Relaxed structures from a DFT study of Ru on Si's site at the Frank partial of interstitial type in Si (Fd-3m)

They can include metastable forms and reference structures, such as a clean host or a free molecule. Learned potentials proposed many of the starting structures, and made any amorphous part.

The defect in the dipole's cell (RuSi623, charge +1, net moment 1 μB), relaxed in r2SCAN:
624
Lattice="20.0514 -20.3168 -0.0005 20.2121 20.3168 -0.0013 0 0 15.3992" pbc="T T T"
Si 25.363 -12.393 0.016
Si 25.382 -10.047 0.047
Si 18.661 -9.753 0.022
Si 14.129 -9.142 0.017
Si 20.912 -9.003 0.035
Si 14.145 -6.755 0.048
Si 29.963 4.322 0.043
Si 29.975 6.673 0.002
Si 25.577 6.789 0.033
Si 18.806 9.014 0.031
Si 25.59 9.183 0.001
Si 21.053 9.766 0.012
Si 14.343 12.378 0.018
Si 27.669 -9.522 0.083
Si 27.667 -7.136 0.087
Si 20.943 -6.65 0.066
Si 29.932 -6.556 0.089
Si 23.227 -5.96 0.076
Si 16.383 -5.889 0.065
Si 29.965 -4.149 0.105
Si 23.287 -3.582 0.102
Si 16.397 -3.511 0.11
Si 25.588 -2.876 0.109
Si 11.804 -2.809 0.121
Si 18.679 -2.735 0.111
Si 21.06 2.749 0.106
Si 27.959 2.871 0.102
Si 23.341 3.528 0.093
Si 16.462 3.597 0.125
Si 23.344 5.91 0.053
Si 16.504 5.973 0.087
Si 9.779 6.553 0.122
Si 18.783 6.663 0.067
Si 12.045 7.132 0.106
Si 12.042 9.514 0.084
Si 14.329 10.037 0.05
Si 25.682 -0.452 0.166
Si 18.737 -0.365 0.17
Si 28.007 0.33 0.226
Si 21.02 0.377 0.156
Si 14.172 2.89 0.157
Si 9.758 4.157 0.172
Si 14.18 0.47 0.27
Si 11.915 -0.296 0.425
Si 8.28 -1.335 1.476
Si 31.53 1.604 1.459
Si 5.99 -1.135 1.605
Si 33.636 -1.084 1.621
Si 35.761 -1.94 1.747
Si 5.934 1.126 1.663
Si 33.761 1.18 1.7
Si 3.822 1.956 1.749
Si 22.069 18.346 1.742
Si 19.726 -19.147 1.762
Si 6.385 -4.762 1.845
Si 8.502 -3.628 1.845
Si 37.79 1.983 1.755
Si 22.13 16.005 1.84
Si 19.919 19.159 1.768
Si 24.114 -16.063 1.877
Si 17.564 -15.992 1.862
Si 19.759 -15.201 1.87
Si 26.444 -13.254 1.94
Si 13.114 -13.146 1.895
Si 19.761 -12.869 1.908
Si 15.292 -12.195 1.907
Si 21.995 -12.142 1.922
Si 15.293 -9.844 1.937
Si 10.814 -9.547 1.912
Si 10.861 -7.173 1.9
Si 33.343 -4.752 1.903
Si 35.629 -4.247 1.873
Si 31.224 3.831 1.936
Si 6.36 4.737 1.9
Si 33.353 4.859 1.872
Si 28.826 7.271 1.935
Si 22.204 9.028 1.94
Si 28.884 9.638 1.917
Si 24.431 9.89 1.923
Si 17.711 12.143 1.919
Si 24.436 12.248 1.889
Si 19.944 12.875 1.898
Si 13.257 13.24 1.94
Si 26.617 13.229 1.873
Si 19.938 15.206 1.861
Si 28.745 -10.446 2.013
Si 22.021 -9.805 1.957
Si 24.297 -9.179 1.973
Si 17.521 -9.001 1.95
Si 31.003 -7.497 2.006
Si 24.325 -6.814 1.999
Si 17.538 -6.641 1.984
Si 26.607 -6.196 2.015
Si 12.986 -6.02 1.977
Si 19.803 -5.871 1.994
Si 26.659 -3.787 2.033
Si 12.975 -3.587 2.036
Si 19.842 -3.509 2.027
Si 22.137 -2.781 2.03
Si 15.239 -2.733 2.042
Si 24.504 2.751 2.02
Si 19.901 3.525 2.028
Si 26.756 3.623 2.014
Si 19.928 5.889 1.993
Si 26.73 6.063 1.967
Si 13.113 6.198 2.034
Si 22.191 6.666 1.975
Si 15.395 6.814 2.011
Si 8.697 7.49 2.031
Si 15.417 9.176 1.977
Si 17.692 9.808 1.955
Si 10.96 10.437 2.009
Si 28.94 -3.138 2.066
Si 22.2 -0.406 2.065
Si 17.588 0.42 2.102
Si 24.496 0.351 2.078
Si 17.611 2.795 2.051
Si 10.793 3.15 2.131
Si 13.074 3.792 2.072
Si 15.317 -0.34 2.165
Si 28.882 -0.684 2.286
Si 10.869 0.713 2.427
Si 30.893 0.158 3.199
Si 8.809 -0.066 3.339
Si 5.013 -1.927 3.555
Si 32.51 -1.55 3.587
Si 7.13 1.596 3.586
Si 34.705 1.972 3.638
Si 20.73 -18.343 3.702
Si 2.854 -1.159 3.662
Si 36.797 -1.142 3.667
Si 2.819 1.154 3.676
Si 36.834 1.171 3.694
Si 18.889 18.349 3.686
Si 20.828 -16.001 3.792
Si 23.046 -15.265 3.806
Si 16.48 -15.212 3.793
Si 23.08 -12.951 3.844
Si 16.444 -12.89 3.829
Si 18.656 -12.089 3.838
Si 11.964 -10.21 3.835
Si 9.711 -6.525 3.815
Si 5.182 -4.215 3.764
Si 9.727 -4.137 3.796
Si 32.249 -3.851 3.799
Si 7.441 3.878 3.822
Si 34.524 4.261 3.791
Si 29.985 6.61 3.841
Si 32.133 7.746 3.821
Si 27.737 10.276 3.842
Si 21.057 12.106 3.826
Si 27.784 12.636 3.811
Si 23.268 12.919 3.811
Si 16.617 12.953 3.836
Si 23.227 15.241 3.771
Si 16.647 15.269 3.799
Si 18.86 16.007 3.779
Si 25.36 -12.395 3.866
Si 25.379 -10.051 3.896
Si 18.662 -9.749 3.872
Si 27.664 -9.525 3.933
Si 14.128 -9.15 3.865
Si 20.91 -9.004 3.885
Si 27.662 -7.142 3.938
Si 14.145 -6.76 3.898
Si 20.937 -6.653 3.916
Si 29.925 -6.56 3.943
Si 23.217 -5.967 3.927
Si 16.382 -5.892 3.914
Si 27.916 2.845 3.95
Si 23.337 3.528 3.941
Si 29.96 4.232 3.856
Si 23.341 5.91 3.905
Si 16.505 5.97 3.937
Si 18.785 6.662 3.917
Si 25.57 6.794 3.89
Si 18.808 9.012 3.881
Si 25.586 9.188 3.856
Si 12.042 9.515 3.931
Si 21.055 9.765 3.863
Si 14.328 10.042 3.898
Si 14.341 12.385 3.863
Si 29.942 -4.16 3.97
Si 23.268 -3.591 3.956
Si 16.398 -3.513 3.958
Si 25.557 -2.885 3.967
Si 11.805 -2.808 3.972
Si 18.681 -2.736 3.956
Si 18.744 -0.365 4.009
Si 21.031 0.376 3.987
Si 21.059 2.748 3.953
Si 14.173 2.889 4.005
Si 16.463 3.596 3.974
Si 9.757 4.157 4.021
Si 9.779 6.553 3.971
Si 12.044 7.133 3.954
Si 25.566 -0.462 4.059
Si 14.181 0.47 4.117
Si 27.829 0.315 4.164
Si 11.916 -0.296 4.274
Si 8.278 -1.335 5.328
Si 31.377 1.385 5.266
Si 5.988 -1.134 5.458
Si 33.714 -1.094 5.524
Si 5.924 1.127 5.519
Si 33.657 1.168 5.493
Si 19.732 -19.149 5.637
Si 35.818 -1.944 5.603
Si 3.808 1.953 5.61
Si 37.804 1.985 5.637
Si 22.05 18.348 5.594
Si 19.896 19.157 5.615
Si 24.111 -16.066 5.729
Si 17.561 -15.989 5.713
Si 19.756 -15.201 5.722
Si 13.089 -13.187 5.742
Si 10.862 -7.182 5.748
Si 6.384 -4.761 5.704
Si 33.327 -4.727 5.728
Si 35.622 -4.247 5.716
Si 8.502 -3.628 5.699
Si 31.199 3.67 5.729
Si 6.357 4.735 5.75
Si 33.311 4.805 5.72
Si 24.435 12.249 5.743
Si 19.942 12.879 5.746
Si 26.617 13.23 5.736
Si 19.938 15.211 5.706
Si 22.129 16.007 5.69
Si 26.441 -13.257 5.79
Si 19.758 -12.87 5.76
Si 15.273 -12.219 5.756
Si 21.992 -12.145 5.773
Si 15.282 -9.863 5.787
Si 22.016 -9.81 5.807
Si 10.815 -9.559 5.759
Si 24.292 -9.186 5.823
Si 17.511 -9.012 5.8
Si 24.314 -6.823 5.849
Si 17.529 -6.651 5.835
Si 12.986 -6.024 5.827
Si 19.792 -5.88 5.844
Si 19.929 5.887 5.844
Si 26.729 6.054 5.818
Si 22.191 6.665 5.828
Si 28.839 7.239 5.774
Si 22.204 9.028 5.793
Si 15.418 9.176 5.822
Si 28.89 9.614 5.763
Si 17.691 9.811 5.802
Si 24.43 9.891 5.779
Si 17.71 12.148 5.762
Si 13.251 13.258 5.777
Si 28.744 -10.45 5.861
Si 31.003 -7.505 5.853
Si 26.595 -6.21 5.865
Si 26.631 -3.803 5.888
Si 12.976 -3.59 5.885
Si 19.828 -3.517 5.878
Si 28.908 -3.161 5.926
Si 22.117 -2.789 5.883
Si 15.24 -2.735 5.891
Si 22.145 -0.413 5.928
Si 17.591 0.418 5.945
Si 24.484 2.748 5.875
Si 17.611 2.793 5.9
Si 19.9 3.524 5.877
Si 26.741 3.613 5.866
Si 13.076 3.792 5.921
Si 13.114 6.198 5.882
Si 15.396 6.814 5.858
Si 8.695 7.488 5.88
Si 10.959 10.433 5.857
Si 15.319 -0.341 6.011
Si 24.411 0.349 5.955
Si 10.794 3.15 5.98
Si 28.824 -0.719 6.169
Si 10.875 0.713 6.276
Si 30.84 0.094 7.132
Si 8.817 -0.065 7.186
Si 5.004 -1.921 7.404
Si 32.497 -1.576 7.434
Si 7.14 1.597 7.43
Si 2.842 -1.157 7.511
Si 36.795 -1.14 7.539
Si 2.807 1.155 7.543
Si 36.754 1.173 7.536
Si 34.596 1.947 7.464
Si 20.715 -18.345 7.578
Si 20.82 -16.003 7.645
Si 16.463 -15.225 7.642
Si 5.175 -4.207 7.615
Si 9.73 -4.144 7.645
Si 34.504 4.242 7.637
Si 23.223 15.244 7.622
Si 16.647 15.266 7.638
Si 18.858 16.009 7.625
Si 18.887 18.352 7.553
Si 23.04 -15.268 7.657
Si 23.076 -12.954 7.695
Si 16.431 -12.902 7.678
Si 25.357 -12.4 7.716
Si 18.644 -12.099 7.687
Si 11.961 -10.221 7.684
Si 25.374 -10.058 7.746
Si 18.653 -9.758 7.722
Si 14.123 -9.158 7.715
Si 20.902 -9.013 7.735
Si 14.142 -6.767 7.748
Si 9.713 -6.534 7.665
Si 32.244 -3.873 7.652
Si 7.443 3.88 7.67
Si 29.971 4.166 7.678
Si 29.998 6.56 7.677
Si 25.576 6.788 7.743
Si 32.126 7.732 7.669
Si 18.806 9.012 7.729
Si 25.591 9.181 7.707
Si 21.053 9.766 7.713
Si 14.328 10.042 7.74
Si 27.754 10.245 7.698
Si 21.053 12.108 7.675
Si 14.341 12.386 7.697
Si 27.793 12.614 7.665
Si 23.264 12.921 7.661
Si 16.617 12.951 7.683
Si 27.66 -9.534 7.782
Si 27.655 -7.154 7.787
Si 20.927 -6.662 7.766
Si 29.921 -6.578 7.789
Si 23.206 -5.979 7.777
Si 16.378 -5.896 7.764
Si 29.933 -4.186 7.816
Si 23.249 -3.604 7.807
Si 16.393 -3.517 7.809
Si 25.534 -2.904 7.821
Si 11.807 -2.812 7.821
Si 18.674 -2.739 7.809
Si 20.997 0.375 7.849
Si 21.051 2.747 7.807
Si 27.901 2.821 7.8
Si 23.33 3.53 7.797
Si 16.464 3.595 7.824
Si 23.342 5.91 7.757
Si 16.505 5.969 7.785
Si 9.78 6.553 7.82
Si 18.784 6.661 7.766
Si 12.046 7.131 7.803
Si 12.043 9.512 7.778
Si 25.509 -0.479 7.905
Si 18.722 -0.368 7.865
Si 14.174 2.889 7.855
Si 9.758 4.157 7.87
Si 27.76 0.287 8.013
Si 14.186 0.469 7.967
Si 11.92 -0.297 8.123
Si 8.282 -1.335 9.172
Si 31.284 1.334 9.186
Si 5.993 -1.133 9.303
Si 33.666 -1.083 9.387
Si 5.944 1.128 9.363
Si 33.578 1.175 9.368
Si 22.051 18.35 9.45
Si 19.666 -19.145 9.496
Si 6.383 -4.758 9.546
Si 8.503 -3.627 9.544
Si 35.779 -1.95 9.463
Si 3.834 1.955 9.452
Si 37.709 1.973 9.501
Si 22.123 16.009 9.541
Si 19.896 19.162 9.472
Si 24.115 -16.063 9.577
Si 17.538 -15.999 9.567
Si 19.74 -15.21 9.574
Si 26.443 -13.256 9.64
Si 13.08 -13.197 9.592
Si 19.746 -12.879 9.61
Si 15.265 -12.226 9.606
Si 21.982 -12.154 9.623
Si 15.279 -9.869 9.637
Si 10.816 -9.573 9.611
Si 10.862 -7.192 9.599
Si 33.343 -4.762 9.559
Si 35.627 -4.257 9.56
Si 31.193 3.636 9.584
Si 6.361 4.736 9.599
Si 33.3 4.793 9.569
Si 28.876 7.17 9.641
Si 22.202 9.028 9.641
Si 28.908 9.566 9.621
Si 24.429 9.89 9.625
Si 17.709 12.144 9.609
Si 24.434 12.248 9.589
Si 19.94 12.88 9.596
Si 13.257 13.231 9.621
Si 26.613 13.234 9.574
Si 19.932 15.212 9.555
Si 28.744 -10.451 9.711
Si 22.006 -9.82 9.657
Si 24.281 -9.2 9.673
Si 17.508 -9.016 9.651
Si 31.005 -7.514 9.7
Si 24.3 -6.841 9.699
Si 17.527 -6.655 9.686
Si 26.577 -6.238 9.714
Si 12.986 -6.029 9.677
Si 19.79 -5.883 9.696
Si 26.604 -3.843 9.737
Si 12.975 -3.593 9.736
Si 19.824 -3.52 9.731
Si 22.112 -2.792 9.738
Si 15.238 -2.737 9.743
Si 24.484 2.744 9.726
Si 19.899 3.525 9.731
Si 26.746 3.606 9.719
Si 19.927 5.888 9.694
Si 26.736 6.041 9.669
Si 13.114 6.198 9.732
Si 22.189 6.665 9.678
Si 15.395 6.814 9.706
Si 8.697 7.487 9.73
Si 15.417 9.177 9.668
Si 17.691 9.808 9.65
Si 10.961 10.426 9.705
Si 28.873 -3.222 9.763
Si 22.126 -0.415 9.779
Si 24.384 0.347 9.803
Si 17.587 0.418 9.805
Si 17.609 2.793 9.753
Si 10.794 3.15 9.83
Si 13.076 3.792 9.771
Si 28.741 -0.806 9.947
Si 15.316 -0.342 9.866
Si 10.876 0.713 10.124
Si 8.819 -0.068 11.035
Si 30.719 -0.076 10.959
Si 5.016 -1.924 11.25
Si 32.541 -1.674 11.321
Si 7.146 1.596 11.282
Si 20.738 -18.343 11.394
Si 2.857 -1.158 11.357
Si 36.773 -1.134 11.383
Si 2.825 1.155 11.371
Si 36.649 1.178 11.423
Si 34.45 1.948 11.378
Si 18.877 18.355 11.402
Si 20.826 -16.001 11.489
Si 23.045 -15.264 11.505
Si 16.447 -15.232 11.498
Si 23.079 -12.951 11.543
Si 16.422 -12.907 11.53
Si 18.639 -12.102 11.538
Si 11.962 -10.233 11.536
Si 9.711 -6.53 11.509
Si 5.177 -4.212 11.461
Si 9.729 -4.141 11.492
Si 32.285 -3.955 11.504
Si 7.445 3.88 11.521
Si 34.474 4.248 11.504
Si 32.13 7.714 11.529
Si 27.745 10.26 11.523
Si 21.054 12.107 11.523
Si 27.788 12.624 11.499
Si 16.618 12.941 11.532
Si 23.264 12.92 11.509
Si 23.223 15.242 11.469
Si 16.646 15.255 11.486
Si 18.854 16.01 11.476
Si 25.36 -12.397 11.566
Si 25.378 -10.054 11.596
Si 18.651 -9.76 11.573
Si 27.665 -9.531 11.633
Si 14.123 -9.162 11.566
Si 20.901 -9.014 11.585
Si 27.663 -7.15 11.637
Si 14.143 -6.769 11.598
Si 20.929 -6.663 11.618
Si 29.932 -6.579 11.635
Si 23.208 -5.978 11.628
Si 16.379 -5.897 11.615
Si 27.913 2.79 11.639
Si 23.337 3.528 11.649
Si 30.032 4.037 11.596
Si 23.343 5.91 11.606
Si 16.503 5.972 11.636
Si 30.032 6.48 11.568
Si 18.783 6.662 11.616
Si 25.576 6.788 11.586
Si 18.805 9.013 11.58
Si 25.589 9.182 11.552
Si 12.043 9.512 11.631
Si 21.052 9.766 11.562
Si 14.329 10.036 11.591
Si 14.342 12.377 11.55
Si 29.954 -4.185 11.66
Si 23.255 -3.604 11.66
Si 16.394 -3.517 11.661
Si 25.542 -2.904 11.669
Si 11.805 -2.81 11.67
Si 18.675 -2.739 11.662
Si 25.51 -0.484 11.727
Si 18.73 -0.367 11.723
Si 21.01 0.376 11.712
Si 21.056 2.748 11.66
Si 14.173 2.89 11.706
Si 16.462 3.597 11.675
Si 9.759 4.157 11.72
Si 9.78 6.553 11.67
Si 12.046 7.131 11.654
Si 27.754 0.278 11.826
Si 14.182 0.47 11.82
Si 11.918 -0.296 11.974
Si 8.285 -1.336 13.023
Si 5.996 -1.134 13.152
Ru 31.42 -0.421 13.207
Si 5.939 1.127 13.211
Si 19.721 -19.148 13.308
Si 35.866 -1.997 13.332
Si 33.746 -1.163 13.309
Si 33.429 1.107 13.274
Si 3.828 1.956 13.296
Si 37.783 1.982 13.292
Si 22.061 18.347 13.29
Si 19.908 19.159 13.313
Si 24.115 -16.063 13.425
Si 17.557 -15.993 13.408
Si 19.753 -15.201 13.417
Si 10.861 -7.181 13.443
Si 6.384 -4.762 13.394
Si 33.344 -4.786 13.441
Si 35.635 -4.291 13.42
Si 8.503 -3.629 13.394
Si 6.361 4.736 13.449
Si 28.849 7.229 13.448
Si 28.894 9.608 13.442
Si 24.435 12.247 13.437
Si 19.941 12.877 13.444
Si 26.616 13.229 13.42
Si 19.934 15.209 13.403
Si 22.126 16.006 13.388
Si 26.444 -13.255 13.49
Si 13.089 -13.17 13.462
Si 19.757 -12.869 13.456
Si 15.274 -12.214 13.463
Si 21.994 -12.141 13.471
Si 15.284 -9.859 13.49
Si 22.021 -9.804 13.506
Si 10.815 -9.558 13.452
Si 24.301 -9.178 13.522
Si 17.513 -9.01 13.502
Si 24.329 -6.81 13.547
Si 17.532 -6.649 13.536
Si 12.986 -6.024 13.524
Si 19.796 -5.878 13.547
Si 33.32 4.828 13.456
Si 19.927 5.889 13.544
Si 26.738 6.048 13.512
Si 22.19 6.666 13.526
Si 22.203 9.028 13.49
Si 15.416 9.179 13.523
Si 17.691 9.809 13.502
Si 24.43 9.89 13.473
Si 17.709 12.145 13.464
Si 13.262 13.211 13.483
Si 28.744 -10.45 13.563
Si 31.004 -7.509 13.556
Si 26.617 -6.193 13.561
Si 26.682 -3.777 13.578
Si 12.975 -3.589 13.585
Si 19.832 -3.514 13.582
Si 28.984 -3.107 13.59
Si 22.124 -2.786 13.588
Si 15.238 -2.734 13.592
Si 22.168 -0.41 13.639
Si 24.505 2.746 13.575
Si 17.609 2.795 13.602
Si 19.899 3.526 13.581
Si 26.769 3.607 13.561
Si 31.236 3.658 13.591
Si 13.075 3.792 13.622
Si 13.113 6.199 13.583
Si 15.395 6.816 13.558
Si 8.698 7.487 13.58
Si 10.961 10.429 13.559
Si 29.068 -0.601 13.659
Si 15.316 -0.34 13.717
Si 24.448 0.347 13.664
Si 17.587 0.42 13.656
Si 10.794 3.151 13.68
Si 10.873 0.714 13.976
Si 31.288 1.456 14.472
Si 8.815 -0.067 14.886
Si 5.015 -1.925 15.098
Si 7.139 1.595 15.132
Si 34.634 1.9 15.129
Si 20.736 -18.34 15.239
Si 32.351 -1.614 15.158
Si 2.857 -1.158 15.205
Si 2.823 1.155 15.22
Si 36.8 1.163 15.203
Si 18.915 18.339 15.247
Si 20.828 -15.999 15.337
Si 16.471 -15.233 15.343
Si 5.178 -4.213 15.31
Si 9.728 -4.141 15.342
Si 36.825 -1.146 15.255
Si 34.519 4.207 15.339
Si 27.789 12.623 15.35
Si 23.224 15.241 15.319
Si 18.863 15.998 15.329
Si 23.047 -15.262 15.353
Si 16.437 -12.904 15.378
Si 23.082 -12.948 15.393
Si 18.651 -12.096 15.386
Si 11.963 -10.192 15.386
Si 9.712 -6.53 15.359
Si 32.3 -3.912 15.361
Si 7.443 3.879 15.371
Si 32.133 7.772 15.383
Si 27.747 10.259 15.373
Si 21.055 12.107 15.373
Si 16.62 12.942 15.39
Si 23.266 12.919 15.359
Si 16.649 15.255 15.359
